DFT results

Formula & System & Theory & Remark & Result \\
\hline
InAs (F-43m) with a substitutional germanium concentration of 1.1×10²¹ cm⁻³ (6.25% of the indium sublattice) & regular array of uncharged dopant atoms, r2SCAN+rVV10-optimized cell of the undoped host, spin-orbit effects omitted & r2SCAN meta-GGA & not checked against measurements; the doped cell's gap is inverted & shift on doping of the lowest level into which the conduction band edge splits -0.268 eV; spectral weight of the lowest level into which the conduction band edge splits 91 %; shift on doping of the second-lowest level into which the conduction band edge splits 1.507 eV; spectral weight of the second-lowest level into which the conduction band edge splits 7 % \\
3C-SiC (F-43m) with Ga on 3.12% of the C sites (1.5×10²¹ cm⁻³) & periodic array of neutral dopants, at the undoped r2SCAN lattice, no spin-orbit coupling & HSE06 on r²SCAN geometries & not checked against measurements & shift on doping of the lowest level into which the conduction band edge splits (minority spin) -0.120 eV; spectral weight of the lowest level into which the conduction band edge splits (minority spin) 31 %; shift on doping of the second-lowest level into which the conduction band edge splits (minority spin) 0.119 eV; spectral weight of the second-lowest level into which the conduction band edge splits (minority spin) 65 % \\
bulk SnO2 (P42/mnm) in which W substitutes for 6.25 mol% of the Sn (dopant density 1.7×10²¹ cm⁻³) & periodically doped with neutral impurities, r2SCAN cell parameters from before doping, excluding SOC & HSE06 on r²SCAN geometries & not checked against measurements; dopant states pin the Fermi level, so the carrier count is an estimate & shift on doping of the lowest level into which the conduction band edge splits (majority spin) -0.319 eV; spectral weight of the lowest level into which the conduction band edge splits (majority spin) 8 %; shift on doping of the second-lowest level into which the conduction band edge splits (majority spin) 0.209 eV; spectral weight of the second-lowest level into which the conduction band edge splits (majority spin) 88 % \\
N-doped SiGe (F-43m, 7.3×10²⁰ cm⁻³, 3.12% of Ge sites substituted) & alloy with chemical order, periodic uncharged dopants, r2SCAN-optimized lattice of the undoped material, site-symmetry group 3m, spin-orbit effects ignored & r2SCAN meta-GGA & not checked against measurements; the conduction band edge is ill-defined & shift on doping of the lowest level into which the conduction band edge splits (minority spin) -0.186 eV; spectral weight of the lowest level into which the conduction band edge splits (minority spin) 38 %; shift on doping of the second-lowest level into which the conduction band edge splits (minority spin) 0.071 eV; spectral weight of the second-lowest level into which the conduction band edge splits (minority spin) 23 %; shift on doping of the third-lowest level into which the conduction band edge splits (minority spin) 0.189 eV; spectral weight of the third-lowest level into which the conduction band edge splits (minority spin) 32 % \\